Computed values

formula  symmetry  case  functional  result
monoclinic CuZn₄  C2/m, monoclinic  uniaxial strain ε = +3% along [100]  DFT-PBE  longest center-to-vertex distance in the Cu coordination polyhedron 2.726 Å; average lateral strain -0.603 %
orthorhombic copper(II) selenide  Cmcm, orthorhombic  -  DFT-r2SCAN  longest center-to-vertex distance in the Cu coordination polyhedron 2.471 Å